When the band of the antisymmetric deformation of CH3 bonded to N (mixed with the antisymmetric deformation of CH3 bonded to C; 4 modes per cell) at the reacting site after the step O-H* + Mo(NtBu)2(NMe2)2 → O-Mo(NtBu)2(NMe2)* + HNMe2 on α-cristobalite SiO2(101) with 4.9 single silanols per nm² (1.6 nm² cell) is calculated with r²SCAN+rVV10 (remark: such values missed their lab check in r2SCAN+rVV10; the product may have lower forms), the lower end of the band's harmonic frequency range is 1458 cm⁻¹ and the highest harmonic normal-mode frequency within the band is 1495 cm⁻¹. We ran r²SCAN+rVV10 on the band of the O-H stretch of OH bonded to Si (4 modes per cell) on Si0.5Ge0.5(100), with OH on each dimer's Si and H on its Ge, on alternate sides of the row (slab model with a cell area of 1.2 nm²) (remark: one random arrangement of the alloy) and found that its lower end of the band's harmonic frequency range is 3797 cm⁻¹ and its highest harmonic normal-mode frequency within the band is 3806 cm⁻¹. We ran r²SCAN+rVV10 on the band of the antisymmetric N-H stretch of weakly hydrogen-bonded NH2 bonded to Si (4 modes per cell) at the reacting site before the step N-MoF5* + NH3 → N-MoF4(NH2)* + HF (earlier: MoF6 binds at N-H and loses F as HF; one surface proton had also moved) on β-Si3N4(0001) with 6.0 NH2 and 6.0 NH per nm² (1.5 nm² cell) (remark: such values missed their lab check in r2SCAN+rVV10) and found that its lower end of the band's harmonic frequency range is 3587 cm⁻¹ and its highest harmonic normal-mode frequency within the band is 3631 cm⁻¹. When the band of the bend of OH bonded to two Hf (the lower in wavenumber of 2 such; 2 modes per cell) at the reacting site before the step O-H* + Hf(OMe)4 → O-Hf(OMe)3* + MeOH on hydroxylated monoclinic HfO$_2$($\bar{1}$11) slab carrying 2.3 bridging and 2.3 terminal OH groups per square nanometer (slab model with a cell area of 1.3 nm²) is calculated with r²SCAN+rVV10 (remark: such values missed their lab check in r2SCAN+rVV10), the lower end of the band's harmonic frequency range is 923 cm⁻¹ and the highest harmonic normal-mode frequency within the band is 943 cm⁻¹. We ran r²SCAN+rVV10 on the band of the umbrella of CH3 bonded to Si (3 modes per cell) at the reacting site after the step SiMe3(NMe2) → SiMe3* + NMe2* on bare Si(100), with buckled dimers (p(2×2)) (1.2 nm² cell) (remark: the product may have lower forms) and found that its lower end of the band's harmonic frequency range is 1243 cm⁻¹, its highest harmonic normal-mode frequency within the band is 1264 cm⁻¹, its harmonic vibrational wavenumber for light polarised along the surface normal is 1252 cm⁻¹ and its ω$_{harm}$ (E ∥ surface) is 1246 cm⁻¹. We ran r²SCAN+rVV10 on the band of the bend of OH bonded to two Al and Hf (the higher in wavenumber of 2 such; 2 modes per cell) at the reacting site before the step O-HfCl3* + H2O → O-HfCl2(OH)* + HCl (earlier: HfCl4 binds at O-H and loses Cl as HCl) on hydroxylated α-Al2O3(0001), with 15.3 bridging OH per nm² (1.4 nm² cell) (remark: such values missed their lab check in r2SCAN+rVV10) and found that its lower end of the band's harmonic frequency range is 1092 cm⁻¹ and its highest harmonic normal-mode frequency within the band is 1104 cm⁻¹. We ran r²SCAN+rVV10 on the band of the rock of CH3 bonded to N (the 3rd highest in wavenumber of 3 such; 2 modes per cell) at the reacting site before the step NMe2* + H* → HNMe2 (earlier: HNMe2 dissociates at a bond to H) on uncovered (0001) face of ruthenium (slab model with a cell area of 1.0 nm²) (remark: such values missed their lab check in r2SCAN+rVV10) and found that its lower end of the band's harmonic frequency range is 1040 cm⁻¹ and its highest harmonic normal-mode frequency within the band is 1065 cm⁻¹. When the band of the wag of NH2 bonded to Ga (mixed with the rock of NH2 bonded to Ga; 6 modes per cell) on GaN(10-10), with one NH2 on each top Ga and one H on each top N (1.0 nm² cell) is calculated with r²SCAN+rVV10, the lower end of the band's harmonic frequency range is 689 cm⁻¹ and the highest harmonic normal-mode frequency within the band is 707 cm⁻¹. We ran r²SCAN+rVV10 on the band of the Si-H stretch of SiH2 bonded to C and Ge (2 modes per cell) at the reacting site after the step SiH3CH3(g) → SiH2CH3* + H* (at two bonded surface atoms (bare Ge and bare Ge)) on otherwise H-covered Ge(110) (1.4 nm² cell) (remark: the product may have lower forms) and found that its lower end of the band's harmonic frequency range is 2189 cm⁻¹ and its highest harmonic normal-mode frequency within the band is 2216 cm⁻¹. When the band of the rock of NH2 bonded to Al (mixed with the Al-N stretch of NH2 bonded to Al; motion of the slab's own bonds; 4 modes per cell) at the reacting site before the step N-H* + Hf(NEtMe)4 → N-Hf(NEtMe)3* + HNEtMe on AlN(10$\bar{1}$0) with all Al on-top sites singly occupied by NH$_2$ and all N on-top sites by H (slab model with a cell area of 0.9 nm²) is calculated with r²SCAN+rVV10 (remark: less sure, as it couples to atoms that were held), the lower end of the band's harmonic frequency range is 729 cm⁻¹, the highest harmonic normal-mode frequency within the band is 753 cm⁻¹, the harmonic vibrational wavenumber for light polarised along the surface normal is 742 cm⁻¹ and the ω$_{harm}$ (E ∥ surface) is 730 cm⁻¹.